DFT results

Ag1 Cu2 W1 (P4/mmm)
functional: vdW-DF3-opt1
volume: 14 Å³ per atom

Hf2Mo2CN3 (P4/mmm)
functional: SevenNet-0 (machine-learned potential)
lowest optical phonon at the zone centre (negative if imaginary): -111.4 cm⁻¹

RbAsH2 (Imm2)
functional: DFT (PBEsol)
calculated smallest direct gap: 1.414 eV

Ba1 Si2 (P6_3/mmc), with the lattice vectors of SrSi2
functional: DFT (PBEsol)
resistivity times mean free path, ρλ (along c): 23.24 10⁻¹⁶ Ω m²

O1 Zn1 (P6_3mc)
functional: r2SCAN+SOC
volume: 12 Å³ per atom

HfNb (P21/m)
functional: DFT (PBEsol)
remark: doubtful
electron-phonon coupling constant λ: 1.651
electrons' mean free path at 300 K: 1.406 nm

antifluorite Na2Se
functional: DFT (PBEsol)
density: 2.685 g/cm³
mean distance to the nearest neighbour: 2.928 Å
lattice constant a: 6.761 Å
mean distance from Se to its 8 nearest neighbours: 2.928 Å
measured: density 2.625 g/cm³ (C1), a = 6.823 Å (antifluorite)

LiICl2 (P63/mmc)
functional: r2SCAN meta-GGA
formation energy: -1.1 eV per atom